## rutile germanium dioxide (P42/mnm), Ru replacing Ge, using elemental reference phases for the atomic chemical potentials
HSE06 results
remark: a hybrid suits this metal reservoir poorly; not checked against measurements
formation energy ΔE_f with the Fermi level at the center of the bandgap: 1.97 eV
lowest-formation-energy charge state at midgap: 0.00 e
charge-state +1 formation energy (E_F at the VB maximum): 1.07 eV
charge-state 0 formation energy (E_F at the VB maximum): 1.97 eV
charge-state -1 formation energy (E_F at the VB maximum): 4.88 eV

## cubic strontium titanate, As replacing O, using elemental reference phases for the atomic chemical potentials
HSE06 results
remark: not checked against measurements
formation energy ΔE_f with the Fermi level at the center of the bandgap: 4.68 eV
lowest-formation-energy charge state at midgap: 5 e
charge-state +5 formation energy (E_F at the VB maximum): -3.65 eV
charge-state +3 formation energy (E_F at the VB maximum): 0.96 eV
charge-state +1 formation energy (E_F at the VB maximum): 5.94 eV
charge-state -1 formation energy (E_F at the VB maximum): 11.22 eV